DFT results

transition-state theory on HSE06-D3(BJ)//r²SCAN+rVV10 gives the reaction Mo(CO)5* + H2 → Mo(CO)4(H2)* + CO on Si(100)-(2×1), with one H on each dimer atom, carrying the product of Mo(CO)6 → Mo(CO)5* + CO (1.18 nm² cell, gas at 10 Pa) (remark: not checked against measurements; a lower path may exist; the ligand could probably leave far faster unaided) an Arrhenius activation energy referenced to the adsorbed state at 250 °C of 1.45 eV, a log10 of the rate constant from the adsorbed state in s⁻¹ at 250 °C of -1.7, a common logarithm of the rate coefficient for the reverse process (per second) at 250 °C of 8.3 and a log10 of the fraction of impinging molecules that react at 250 °C of -13.8.
ωB97M-V without VV10//ωB97X-D3(BJ) gives gaseous SnCl4(PH3) (name: tetrachloro(phosphine)tin) a permanent electric dipole moment of 5.00 D.
PBEsol ΔSCF on r²SCAN+rVV10 geometries predicts that an I atom (bonded to Hf; one of 4 alike) of intact adsorbed HfI4 on amorphous Si₃N₄ slab terminated by NH₂ (4.3 nm⁻²) and NH (4.3 nm⁻²) (coverage 0.86 per nm²) (remark: its lab check passed, but had no case like this; one small patch, and a learned potential made the glass; the surface is metastable, as it has a lower form; at best metastable, as a reacted form is lower) has an I 3d5/2 core ionization energy (relative to the vacuum level of the surface with no adsorbate, calibrated using one experimental peak) of 623.07 eV.
r²SCAN+rVV10 gives α-quartz SiO₂(0001) with an initial geminal silanol density of 9.7 OH nm⁻², following HF adsorption at 1.4 nm⁻² (1.44 nm² cell) (remark: from a provisional projection) a mean ICOHP of the intact Si–O back bonds before modification, for surface Si bonded to 1 F of the added atoms of -8.92 eV and a bond-averaged ICOHP for intact back bonds from surface Si with 1 added F to neighboring O, after modification of -9.14 eV.
r²SCAN+rVV10 gives the reaction [CH3O]* + Ru(PhEt)(Et-chd) → [CH3O]Ru(PhEt)* + Et-chd (Ru(PhEt)(Et-chd) = (1-ethyl-1,4-cyclohexadiene)(ethylbenzene)ruthenium) at a full inhibitor layer of trimethoxy(propyl)silane (bound by Si(nPr)(OMe)3 → SiC5H13O2* + CH3O*; 1.7 per nm²) on bare TiN(100) (1.78 nm² cell) (remark: not checked against measurements; a spectator ligand has slipped on or left its metal; the separated products may be too high) an E(separated products) − E(separated reactants) of 0.66 eV.
transition-state theory on HSE06-D3(BJ)//r²SCAN+rVV10 (no better than guessing on published processes) predicts that the initial uptake of Mo(CO)6 with no inhibitor on amorphous MoO3 with 4.1 OH per nm² (a model of molybdenum's native oxide) versus amorphous SiO2 with 4.1 OH per nm² (precursor at 10 Pa) (remark: r2SCAN+rVV10 missed its lab check on sticking probabilities; first steps on ideal surfaces, not a film's selectivity; one patch of a glass that a learned potential made; the slab has a lower form; this approach missed its lab check on selectivity; uptake on oxidised Mo is rough) has a decades of uptake selectivity, oxidised Mo over SiO₂, at 150 °C of -6.9, a decades of uptake selectivity, oxidised Mo over SiO₂, at 250 °C of -5.6 and a decades of uptake selectivity, oxidised Mo over SiO₂, at 350 °C of -4.6.
binary-encounter-Bethe (BEB) theory on Hartree-Fock orbitals with an ωB97M-V threshold gives gaseous ZrCp(NMe2)3 (name: (cyclopentadienyl)tris(dimethylamido)zirconium) (remark: not checked against measurements; Hartree-Fock's electronic state may differ from DFT's) a total EI cross section (50 eV) of 36.0 Å², a total EI cross section (70 eV) of 38.3 Å², a total EI cross section (100 eV) of 37.4 Å², a total EI cross section (200 eV) of 29.8 Å², a total EI cross section (500 eV) of 17.5 Å² and a total EI cross section (1000 eV) of 10.6 Å².
ωB97M-V//r²SCAN+rVV10 predicts that Hf(MeCp)2Me(OMe) adsorbed on hydroxylated monoclinic HfO2(-111), with 2.3 terminal OH and 2.3 bridging OH per nm² (coverage 0.76 per nm², intact) (remark: not checked against measurements) has an Ead (negative values indicate attraction to the surface) of -1.71 eV.
r²SCAN+rVV10 predicts that one K atom on free-standing monolayer 1H-MoSe2 with O in place of one Se of the upper face (where it lands from above) has a Bader effective charge of K, positive for electron loss of 0.90 e and a d_min(K–O) of 2.47 angstrom.
r²SCAN-D4//ωB97X-D3(BJ) gives gaseous BaCl2 (name: barium dichloride) (remark: not checked against measurements) an ionization energy without geometry relaxation of 9.34 eV, an adiabatic ionization energy of 8.69 eV, an electron affinity at the fixed neutral geometry of 0.83 eV, an adiabatic electron affinity (EA_a) of 0.94 eV and an anion VDE of 0.97 eV.
HSE06 on r²SCAN geometries predicts that an O atom (bonded to 2 In and 1 Zn; 2.70 Å from the defect) at an O vacancy holding one H (charge +1; as H on metal; the missing O was bonded to 1 In, 1 Ga and 1 Zn; nearest metals Ga at 1.8 Å, Zn at 2.0 Å, In at 2.5 Å, Zn at 3.3 Å and In at 3.8 Å) in amorphous phase of In-Ga-Zn-O with 5:1:6 cation stoichiometry (remark: such values missed their lab check; a learned potential made the glass) has a C_Q (e²qQ/h) of ¹⁷O of 5.72 MHz.
scalar-relativistic LDA gives an isolated P⁰–Hf⁰ atom pair (lowest electronic state found, relative to the separate atoms) (remark: not checked against measurements; lacks spin-orbit coupling, which matters here) an interaction potential at an internuclear distance of 0.9 Å of 186.7 eV, an interaction potential at an internuclear distance of 1 Å of 116.7 eV, an interaction potential at an internuclear distance of 1.1 Å of 73.03 eV, an interaction potential at an internuclear distance of 1.2 Å of 45.92 eV, an interaction potential at an internuclear distance of 1.3 Å of 28.81 eV and an interaction potential at an internuclear distance of 1.4 Å of 17.21 eV.
r²SCAN+rVV10 predicts that one Ti atom on suspended graphene with a C mono-vacancy under 2% tensile biaxial strain (where it lands) (remark: this method missed its lab check) has an atom-to-midplane distance of the sheet of 1.20 angstrom.
LAK + Landauer transport predicts that Sn-doped Σ5 (310)[001] symmetric tilt grain boundary in fcc Rh (substituting for Rh, 1.09 solute atoms per nm²) (remark: the same calculation in r2SCAN missed its lab check on pure metals' clean boundaries; may not be converged) has an additional specific resistance due to the solute of 0.013 fΩ m², an area-specific resistance of 0.516 fΩ m², a mean reflection coefficient for electrons of 55.1 % and an areal Landauer conductance of 1.069 ×10¹⁵ S/m².
r²SCAN-D4/SMD//B3LYP-D4 with no outer waters predicts that the aqueous conversion of [Cu(C3H3NS)(H2O)5]²⁺ (octahedral, doublet, ligand bound by 1 ring N) to [Cu(C3H3NS)(H2O)3]²⁺ (square planar, doublet, ligand bound by 1 ring N) (balanced by liquid water; ligand, in any protonation state: thiazole) (remark: not checked against measurements) has a standard Gibbs energy difference (products − reactants) at 25 °C of 27.7 kJ/mol.
r²SCAN+rVV10//rev-vdW-DF2 gives the reaction Co(Cp)* → Co(cyclo[CCHCHCHCH])* + H* on Co/Si-terminated CoSi(100) (remark: the same calculation in rev-vdW-DF2 missed its lab check; the slab's lower magnetic state isn't used) a barrier height from the adsorbed reactant to the transition state of 0.87 eV.
r²SCAN+rVV10 predicts that COS adsorbed on Ru(0001), with a full layer of H in fcc hollows (coverage 0.99 per nm², intact) (remark: partly dissociated, with a bond stretched by over 18%; at best metastable, as a reacted form is lower in r2SCAN+rVV10) has a Q_Bader(adsorbate), net of -0.42 e and a ΔWF on adsorption of 0.34 eV.
LAK on r²SCAN geometries predicts that an O atom (bonded to 3 Ga; 3.12 Å from the defect) at an O vacancy (charge 0; the missing O was bonded to 2 Ga and 1 Zn; nearest metals Zn at 1.6 Å, Ga at 1.6 Å, Ga at 2.7 Å, Zn at 3.7 Å and Ga at 3.7 Å) in amorphous Ga-Zn-O with Ga:Zn = 1:1 (remark: such values missed their lab check; a learned potential made the glass; the sign means little, as η is near 1) has a C_Q (e²qQ/h) of ¹⁷O of -6.09 MHz.
DFT (r2SCAN) predicts that an O atom (bonded to 1 In, 1 Ga and 1 Zn; to 2 In, 1 Ga and 1 Zn without the defect; 1.54 Å from the defect) at an O vacancy holding one H (charge +1; as H on metal; the missing O was bonded to 1 In and 2 Zn; nearest metals Zn at 1.5 Å, Zn at 1.6 Å, In at 2.5 Å, Ga at 2.9 Å and Zn at 3.4 Å) in amorphous InGaZnO₄ with a low mass density of 5.53 g cm⁻³ (remark: such values missed their lab check; a learned potential made the glass) has a C_Q (e²qQ/h) of ¹⁷O of 5.48 MHz and an electric-field-gradient (EFG) asymmetry η of 0.74.
rev-vdW-DF2 gives single Mn atom on suspended single-layer 1H-NbS₂ with one V_S in the top face (at the transition state for passing through) a z coordinate relative to the sheet's mid-plane of -0.52 angstrom, a Bader effective charge of Mn, positive for electron loss of 0.56 e, a Mn magnetic moment (Hirshfeld) of 1.93 μB, a total magnetization of 1.39 μB, a d_min(Mn–S) of 2.16 angstrom and a d_min(Mn–Nb) of 2.51 angstrom.
PW6B95-D3(BJ)//ωB97X-D3(BJ) predicts that the gas-phase protolysis Rh(CH2CHCHCH2)Cp + N2H4 → Rh(CH2CHCHCH2)(NH2NH) + CpH (remark: the same calculation in ωB97M-V missed its lab check on transition metals' reaction enthalpies) has a molar reaction enthalpy ΔrH at T = 298 K of 143.3 kJ/mol.
DFT (LDA) predicts that rocksalt MgO with 2 Mg replaced by Be in a supercell of 16 formula units (one quasi-random cell, (111) film at -2% biaxial strain, space group P1, pseudocubic axes a ≤ b ≤ c, single domain at 0 K and fixed strain) (remark: the same calculation in r2SCAN+rVV10 missed its lab check; r2SCAN+rVV10 misses the rise in permittivity seen in real (Be,Mg)O films) has a min. principal dielectric constant (static) of 9.01, a middle eigenvalue of the static dielectric tensor of 10.2 and a static dielectric constant κ along the highest-permittivity principal axis of 10.6.
r²SCAN+rVV10 gives wurtzite AlN with 33.3% Gd on the cation sublattice (stress-free, one quasi-random Al32Gd16N48 cell, uniform polarization reversal through the layered hexagonal structure) (remark: not checked against measurements) a transition-state energy for polarization switching, relative to the initial polar state of 250.1 meV per formula unit and an energy offset of the reversed-polarization state from the starting state, without dopant migration of 2.4 meV per formula unit.
RPBE//r²SCAN+rVV10 predicts that the reaction NH3(g) + CH3* → NH2* + CH4(g) (exchange with a surface group; the molecule's H atom bonds to the surface group's C atom, and the rest of the molecule stays on the surface) at a surface Ga atom on otherwise H-covered GaN(0001), with one In atom in the nearest like top site that isn't bonded to the site (H on three top atoms in four, a neighbouring Ga bears H, 1.05 nm² cell) (remark: not checked against measurements) has an activation energy from the adsorbed state of 1.48 eV, a relative energy of the transition state (zero = separated reactants) of 0.36 eV and a reverse activation energy from the adsorbed products of 0.40 eV.
RPBE on rescaled r²SCAN geometries predicts that a free-standing 0.83 nm thick (100) film of IrSi [Pnma] (9 atomic layers, both faces Si-terminated and cut 1.00 Å above the next Ir layer, 300 K, current along [010]) (remark: not checked against measurements) has a ballistic conductance normalised to width of 6.03 G₀/nm, a ballistic conductance per unit area of 0.556 ×10¹⁵ S/m², a ballistic conductance per unit area relative to bulk of 0.823 and a ratio of electrical conductivity to that of the bulk for a common constant relaxation time of 0.580.
DD-PBE0 on HSE06 geometries predicts that Mn_In in bixbyite diindium trioxide (charge +1, spin 3/2, on the In site with 6 O at a mean 2.18 Å, about S6 symmetry, nucleus: In with 6 O at 2.12 to 2.28 Å, 3.31 Å from the atom with the most spin, mean of 6 alike) (remark: the isotropic part lacks core polarization) has an indium-115 isotropic HFC constant of 31.9 MHz and a b(¹¹⁵In) (A∥ = a + 2b) of 1.53 MHz.
DFT (r2SCAN) gives P on Ta's site in Ta3N5 [Cmcm] (on the 8f site with 6 N neighbours at a mean 2.09 Å) (remark: this charge state isn't settled) a m_loc(P), q = +3, PAW-sphere projection of -0.01 μB.
r²SCAN+rVV10 gives the band of the Al-O stretch of OH bonded to two Al (3 modes per cell) at the reacting site after the step O-H* + Hf(MeCp)2Me(OMe) → O-Hf(MeCp)2(OMe)* + CH4 on surface-hydroxylated α-Al₂O₃(0001) with bridge-bonded OH at an areal density of 15.3 nm⁻² (1.4 nm² cell) (remark: not checked against measurements; the product may have lower forms) an integrated IR absorption intensity per cell, polarised along the surface normal of 120 km/mol.
LAK on r²SCAN geometries gives an O atom (bonded to 3 In and 1 Zn at 1.95 to 2.24 Å) in amorphous phase of In-Ga-Zn-O with 2:2:1 cation stoichiometry (defect-free, quenched sample 3) (remark: such values missed their lab check; a learned potential made the glass) a C_Q (e²qQ/h) of ¹⁷O of -1.82 MHz.
PBEsol ΔSCF on r²SCAN+rVV10 geometries gives a surface O atom (bonded to 2 Zr, and to Hf of the adsorbate; level with the adsorbate-free surface's top heavy atom) beside the adsorbed product of the step Hf(NMe2)4 → Hf(NMe2)3* + NMe2* on bare monoclinic ZrO2(-111) (coverage 0.75 per nm²) (remark: its lab check passed, but had no case like this; the product may have lower forms) an O 1s core ionization energy (relative to the vacuum level of the surface with no adsorbate, calibrated using one experimental peak) of 535.22 eV and an O 1s binding energy shift relative to the substrate peak of -0.12 eV.
r²SCAN+rVV10 predicts that the reaction Si-CH3 + H2O → Si-OH + CH4 of one molecule with one Si-CH3 bond in porous low-k organosilicate glass (SiCOH) with two methyl groups per three Si atoms (simulated as Si₂₇C₁₈O₄₅H₅₄) (at one 1.83 Å bond picked for a low transition state, with the attacked Si bonded to 3 O and 1 C, and the leaving C to 3 H and 1 Si at angles of 110°, 110° and 112° to the bond, in the product) (remark: the glass is a bond-switching model) has a net atomic charge on the attacked Si (Bader) of 3.26 e and a Bader charge on the O atom of the molecule of -1.45 e.
r²SCAN+rVV10 on r²SCAN geometries predicts that interstitial Mo in Si-rich a-SiN:H (13 at.% H) (mean over cells' lowest sites) (remark: not checked against measurements; the glass is a bond-switching model; charge or spin leaves the guest in some cells; an electronic state is unsure; inside a band) has a (4+/3+) level relative to the valence band maximum of -1.45 eV and a (3+/2+) level relative to the valence band maximum of -0.56 eV.